Compound & Case & Method & Remark & Result \\
\hline
amorphous SiO$_2$ with 4.1 OH/nm² & reaction O-H* + MoF6 → O-MoF5* + HF at a full inhibitor layer of acetic acid (bound by AcOH + OH* → C2H3O2* + H2O; 3.4 per nm²), A = 1.45 nm² per cell & rev-vdW-DF2//r2SCAN+rVV10 & not checked against measurements; one patch of a glass that a learned potential made; the slab has a lower form & transition-state energy (relative to the separated reactants) 1.83 eV; activation barrier (from the adsorbed state) 2.07 eV; reaction energy (from the separated reactants to the adsorbed products) 1.38 eV; reaction energy (from the separated reactants to the separated products) 1.11 eV \\
a-Si$_3$N$_4$ & reaction Si-N + NH3 → Si-NH2 + H-N of one molecule with one Si-N bond, for one 1.8 Å Si–N bond chosen for its low-energy transition state, attacked Si coordinated by 4 N, leaving N by 3 Si, Si–N–Si angles 114° and 115° to that bond & r2SCAN+rVV10 & barely checked against measurements; a learned potential made the glass; other bonds change too; probably about 0.2 eV too low, to judge by coupled cluster on molecules; the attacked bond doesn't fully break & transition-state energy (relative to the free gas and the empty glass) 0.91 eV \\